| Formula | Case | Method | Computed minimum direct band gap [eV] |
|---|---|---|---|
| hexagonal BaBr2 | -3% uniaxial strain along [1-100] | PBE0 | 5.734 |